- C13H15NO4Zn (space group P-1): r²SCAN+rVV10 electron effective mass in a direction tilted 4 degrees from the c axis 5.6 m0, effective mass of electrons (5° from the normal to the a–c plane) 9.1 m0
- Na$_2$LiP$_3$O$_9$·4H$_2$O (space group P$\bar{1}$): r2SCAN pressure coefficient of the band gap dE_g/dP 98.8 meV/GPa, computed hydrostatic deformation potential of the gap (dE_g/dlnV) -2.97 eV, computed volume deformation potential of the minimum direct band gap -3.33 eV, bulk modulus of elasticity 30.0 GPa
- D022 NbNi$_3$: r2SCAN computed band gap 0.00 eV
- B$_4$Rh$_5$Ru (space group C2/m): r2SCAN C11 382 GPa, C12 229 GPa, C13 157 GPa, C22 342 GPa, C23 169 GPa, C33 530 GPa
- Cu$_2$MgO$_3$ (space group Pmmn): r2SCAN K$_0$ 112 GPa
- As$_2$LaRh$_2$ (space group C2/m): r2SCAN mean atomic volume 19.4 A^3/atom
- VSbO4 (space group Pnna): HSE06 computed smallest valence-to-conduction band separation at the same k-point 2.51 eV, computed energy gap including spin-orbit interaction 2.38 eV, computed E$_g$^dir (with SOC) 2.51 eV
- AlCaPt$_2$Ti (space group I$\bar{4}$m2): r2SCAN nearest-neighbour Pt–Al distance 2.55 Å, nearest-neighbour Ti–Pt distance 2.55 Å, nearest-neighbour Ca–Pt distance 3.20 Å
- AsEuIO$_2$ (space group P2$_1$/m): r2SCAN magnitude of the As quadrupole coupling constant 206 MHz, frequency of the uppermost As NQR line 118 MHz, principal component of the electric field gradient at the iodine site 10.8 ×10²¹ V/m², EFG asymmetry parameter η at the I site 0.26, magnitude of the I quadrupole coupling constant 180 MHz, frequency of the uppermost I NQR line 53.4 MHz
- LaMgRu (space group P$\bar{6}$2m): r2SCAN magnitude of the Mg quadrupole coupling constant 3.92 MHz, frequency of the uppermost Mg NQR line 1.17 MHz
- Na$_2$NpO$_6$Pb (space group P2$_1$/c): r2SCAN Np-projected spin moment magnitude from a calculation with spin-orbit coupling 0.94 μB
- NaLaTiO4 (space group P4/nmm): r²SCAN shifted to the HSE06 gap optical absorption edge at 1 μm⁻¹ (direct transitions only) 4.42 eV, computed E$_{onset}$ − E$_g$ 0.17 eV, optical absorption edge at 10 μm⁻¹ (direct transitions only) 5.48 eV, α$_{dir}$(589 nm) 0.00 per μm, ideal solar cell efficiency for a 0.5 μm thick absorber with direct absorption only 0.0 %